First-principles data

Compound, Symmetry, System, Method, Remark, Result
interstitially incorporated In in amorphous Ni50Zr50, -, "relaxed from the largest voids, site-averaged", r2SCAN, a learned potential made the glass, Bader charge of In (at the easiest hop's saddle) -0.67 e; Bader volume of In (at the easiest hop's saddle) 23.2 Å³; magnetic moment of In (at the easiest hop's saddle) 0 μB; distance from In to its nearest atom (at the easiest hop's saddle) 2.56 Å
a-InGaO (In:Ga = 1:1), -, "Ga atom (bonded to 5 O; to 4 O without the defect; 2.42 Å from the defect) at interstitial H (charge -1; as a hydroxyl; nearest metals Ga at 2.4 Å, In at 2.5 Å, In at 2.6 Å, Ga at 3.1 Å and In at 3.2 Å)", LAK on r2SCAN geometries, "such values missed their lab check; a learned potential made the glass; metals trap two of the electrons, and in HSE06 such forms are almost never as stable as charge +1; includes a lasting rearrangement of the glass", quadrupole coupling C_Q of ⁷¹Ga -13.9 MHz
zirconium(IV) silicate (ZrSiO4), "I41/amd, tetragonal", "point defect Na_Si, each chemical potential set to the energy per atom of the pure element", rev-vdW-DF2 with HSE06 band edges, not converged with the cell's size; an unsure finite-size correction; not checked against measurements, formation energy with Fermi level in mid gap 8.51 eV; most stable charge with Fermi level in mid gap -3 e
reaction CoF(CO)3(g) + e⁻ → Co(CO)3⁺(g) + F⁻(g) + e⁻, -, -, CCSD(T)//ωB97X-D3(BJ), not checked against measurements; some of this molecule's thresholds have a large triples correction; a ground state's spin is unsure, thermochemical threshold energy at 0 K 8.23 eV
amorphous In-Ga-Zn oxide (In:Ga:Zn = 2:1:2), -, "Zn atom (bonded to 4 O at 1.89 to 2.06 Å), defect-free, quenched sample 5", r2SCAN, such values missed their lab check; a learned potential made the glass, quadrupole coupling C_Q of ⁶⁷Zn -24.4 MHz; field-gradient asymmetry η 0.47
O vacancy with added H and NH2 near the interface of SiO2 on Si(001) (model 2), -, "depth in Si = 0.8 Å, relative to interface 1", HISS, one site in one model; a lower structure may be missing; not checked against measurements, passivation reaction energy (negative if exothermic) exchanging atoms with H2 molecules and N2 molecules (Fermi level at mid-gap of Si) -0.95 eV; passivation reaction energy (negative if exothermic) from NH3 (Fermi level at mid-gap of Si) 0.27 eV
zinc-blende SiGe, "F-43m, cubic", "nearest-neighbor Sb_Si–P_Ge pair, ordered alloy, charge state 0", r2SCAN, -, Bader charge of Si (mean over 2 atoms 6.4 Å from the defect's centre) 0.35 e
α-cristobalite SiO2(101) with 4.9 single silanols per nm², -, "surface O atom (bonded to Si, and to Ta of the adsorbate; 0.1 Å above the adsorbate-free surface's top heavy atom) beside the adsorbed product of the step O-Ta(NMe2)4* + O3 → O-Ta(NMe2)3(NMeCH2-OOOH)* (earlier: Ta(NMe2)5 binds at O-H and loses NMe2 as HNMe2), coverage 0.61 per nm²", r2SCAN ΔSCF on r2SCAN+rVV10 geometries, "its lab check passed, but had no case like this; the product may have lower forms", "core-level O 1s binding energy (from the vacuum level of the adsorbate-free surface, calibrated to one measured line) 536.23 eV; core-level O 1s binding-energy shift (relative to the substrate's own line) -1.75 eV; initial-state part of the O 1s shift (relative to the substrate's own line) -0.87 eV; final-state (screening) part of the O 1s shift (relative to the substrate's own line) -0.88 eV"
"bare GaAs film surface, (110) orientation", -, "reaction NH3 → NH2* + H* (dissociative adsorption), 1.35 nm² supercell", r2SCAN+rVV10, -, zero-point correction to the activation barrier (from the adsorbed state) -0.23 eV; zero-point correction to the transition-state energy (relative to the separated reactants) -0.11 eV; zero-point correction to the adsorption energy before reaction 0.12 eV; zero-point correction to the reaction energy (from the separated reactants to the product) -0.06 eV
As vacancy near the interface of pseudomorphic In0.5Ga0.5As on InP(001), -, "d_int = 0.8 Å (in In0.5Ga0.5As, from interface #1)", HISS, one site in one model; a metastable level in HSE06; the same calculation in HSE06 missed its lab check, transition level above valence band of In0.5Ga0.5As (+3/+2) 0.13 eV
Si–N bond cleavage by aqueous H2F3⁻ in the silicon nitride cluster model Si(NH2)(OH)2-N(SiH3)2, -, "plus 3 explicit H2O, etchant conc. 1 M, proceeding associatively", r2SCAN-D4/SMD//B3LYP-D4, this method missed its lab check, "Gibbs energy of the reactant complex relative to the separated reactants (25 °C) -15.4 kJ/mol; Gibbs energy of the first transition state relative to the separated reactants (Si-F forms, 25 °C) 12.4 kJ/mol; Gibbs energy of the first intermediate relative to the separated reactants (adduct, 25 °C) -32.3 kJ/mol; Gibbs energy of the second transition state relative to the separated reactants (Si-F forms and H transfer, 25 °C) -3.6 kJ/mol; Gibbs energy of the second intermediate relative to the separated reactants (adduct, 25 °C) -28.8 kJ/mol; Gibbs energy of the third transition state relative to the separated reactants (2 H transfers, 25 °C) -14.3 kJ/mol"
ferroelectric lithium metatantalate, "R3c, rhombohedral", point defect Pd_Ta, HSE06, less sure for a partly filled d or f shell; a charge may not be stable; the host's gap is unsure, transition level above valence band (-1/-2) 3.09 eV; transition level below conduction band (-1/-2) 2.34 eV; transition level above valence band (-2/-3) 3.30 eV; transition level below conduction band (-2/-3) 2.13 eV; transition level above valence band (-3/-4) 4.82 eV; transition level below conduction band (-3/-4) 0.61 eV